Computed values

Within LDA, the Va_O^× defect (site 1 of 2) in CdIn2SnO6 (space group R3, No. 146) (30 atoms per supercell, pure elements as reference) (remark: doubtful: it includes the strain energy of another functional's geometry) is found to have a defect formation energy of 4.0 eV. Within r2SCAN+D3(BJ), the Va_S^× defect (site 1 of 5) in SnPt4S10 (space group C2/m, No. 12) (30-site supercell) is found to have a mean outward shift of the defect site's first shell of neighbours of 0.067 Å and a largest shift of a host atom of 0.203 Å. Within TM, the Ti_Hf^× defect (next to 2 C and 4 N) in TiHfCN (space group Pmm2, No. 25) (32-site supercell) is found to have a density of states within about 0.4 eV of the Fermi level of 0.293 states/eV per atom. The Tl_In defect (3-fold site) in Ba2AgIn2 (space group C2/m, No. 12) (1/12 substitution) was studied in r²SCAN, where its density of states within about 0.4 eV of the Fermi level equals 0.542 states/eV per atom. Mg6RhAg(100) (space group I4/mmm, No. 139) (thickness t = 11.4 Å) was studied in TM, where its density of states within about 0.2 eV of the Fermi level equals 0.438 states/eV per atom. Ti3MoIr2(100) (space group Cmmm, No. 65) (thickness t = 10.9 Å) was studied in PBEsol, where its density of states within about 0.2 eV of the Fermi level equals 0.736 states/eV per atom. Within PBEsol, the N_C defect (next to 4 Si) in SnSi5C6 (space group C222, No. 21) (1/12 substitution) is found to have a substitution energy of -0.6 eV. The Zn_In defect (site 2 of 5) in Sr2MgIn7 (space group P-4m2, No. 115) (1/28 substitution) was studied in PBEsol, where its density of states within about 0.4 eV of the Fermi level equals 0.296 states/eV per atom. The Va_Mo^× defect (site 1 of 4) in ordered MoS0.25Se0.5Te1.25 (space group Cm, No. 8) (24 atoms per supercell, pure elements as reference) was studied in HSE06 (remark: doubtful: it includes the strain energy of another functional's geometry), where its defect formation energy equals 3.7 eV. Ga3AlAs2Sb2 (space group P1) was studied in HSE06, where its computed gap between filled and empty levels equals 0.109 eV. FePt2Zn (space group P4/mmm, No. 123) was studied in PBEsol+DMFT, where its largest lasting moment of a d shell in the paramagnet equals 2.769 μB and its largest instantaneous moment of a d shell equals 2.933 μB. Within HSE06+D3(BJ), a neutral Sn interstitial in SnPtS4 (space group P-3m1) (36-atom cell, from the pure elements) (remark: doubtful: it includes the strain energy of another functional's geometry) is found to have a defect formation energy of 1.1 eV. The Li_i^× defect in ordered Mg0.5Hg0.5SnTe2 (space group P2/m, No. 10) (32 atoms per supercell, pure elements as reference) was studied in r²SCAN, where its defect formation energy equals -0.9 eV. Ge5Si (space group P2_1, No. 4) was studied in LAK, where its computed widest gap near the Fermi level equals 0.650 eV and its computed gap between filled and empty levels equals 0.650 eV. A sheet of MnGeTe3 (space group R-3) (2 layers) was studied in rVV10, where its computed band gap equals 0.0 eV. Within MGGAC, the Va_Cs^× defect in CsB3H3 (space group Fm-3m, No. 225) (28-site supercell) is found to have a net spin moment of the cell of 1 μB and a largest spin moment on one atom of 0.087 μB. Within GAM, the Va_Al^× defect (site 1 of 2) in Ti5CuAl4 (space group P4/mmm, No. 123) (40 atoms per supercell, pure elements as reference) (remark: doubtful: it includes the strain energy of another functional's geometry) is found to have a defect formation energy of 4.2 eV. Cu2NiAl3 (space group P4/mmm, No. 123) was studied in revTPSS, where its density of states within about 0.4 eV of the Fermi level equals 0.222 states/eV per atom. Within PBEsol+DMFT, Mo substituting for P in CuPN2 (space group I-42d) (6.25% Mo) is found to have a largest lasting moment of a d shell in the paramagnet of 0.886 μB and a largest instantaneous moment of a d shell of 1.795 μB. Within HSE06, the (110) surface of CaRhN (space group P4/mmm) (10.1 Å film) is found to have a computed band gap of 0.0 eV. The Va_O^× defect (next to 1 Cu and 3 Ga) in CuInGa4O8 (space group F-43m, No. 216) (28 atoms per supercell, pure elements as reference) was studied in MACE-MPA-0 (machine-learned potential), where its defect formation energy equals 4.4 eV. Within PET-OMat-S (machine-learned potential), Sc3Hf2ZrIr6 (space group Cmmm, No. 65) is found to have a shear modulus (Hill average) of 67.03 GPa, a Young's modulus (Hill average) of 177.5 GPa, a highest zone-centre vibration of the computed cell of 272.1 cm⁻¹, an energy of mixing from ScHfIr2 and ScZrIr2 in the P4/mmm structure of 1.862 meV/atom, a Poisson's ratio (Hill average) of 0.324 and a longitudinal speed of sound in a polycrystal of 4.314 km/s. Within PBEsol, ordered MgZr0.5Ti0.5Ni2Bi2 (space group I-4, No. 82) is found to have an energy of formation of -0.4 eV per atom. Within vdW-DF-cx, Cs2NaVO4(010) (space group P2_1/m, No. 11) (thickness t = 15.3 Å) (remark: doubtful: it includes the strain energy of another functional's geometry) is found to have a surface energy of 0.5 J/m². Within rVV10, the Va_Hf^× defect (site 4 of 4) in ordered Hf0.8Ti0.2S0.8Se1.2 (space group P3m1, No. 156) (45 atoms per supercell, pure elements as reference) is found to have a defect formation energy of 6.8 eV. Within HSE06+D3(BJ), Cu2Sb2Se5 (space group C2/m, No. 12) is found to have a computed band gap of 0.0 eV. The Ta_Ti defect in A15 Ti3Ir (1/24 substitution) was studied in mBEEF, where its density of states within about 0.4 eV of the Fermi level equals 1.240 states/eV per atom. Within r²SCAN, the Sb_P defect (site 2 of 4) in ordered In0.25Ga0.75P0.75As0.25 (space group Cm, No. 8) (1/12 substitution) is found to have a lattice constant a of 7.992 Å, a lattice constant b of 15.99 Å, a lattice constant c of 5.665 Å, a mean distance from the doped site to its 4 nearest neighbours of 2.623 Å and a change in volume per atom of 2.229 %. The Se_Te defect (4-fold site) in Zr4BTe4 (space group C2/m, No. 12) (1/12 substitution) was studied in LDA, where its density of states within about 0.4 eV of the Fermi level equals 0.372 states/eV per atom. ThCr2Si2-type TbFe2Ge2(100) (space group I4/mmm, No. 139) (thickness t = 7.9 Å) was studied in PBEsol, where its surface energy equals 1.9 J/m². Within LDA, the (010) surface of LiC2HO2 (space group P-1) (14.1 Å film) (remark: doubtful: the result may owe much to the strain of another method's geometry) is found to have a computed band gap of 2.9 eV. Within r²SCAN, HfTa4Si3 (space group I4/mcm, No. 140) is found to have a computed band gap of 0.0 eV.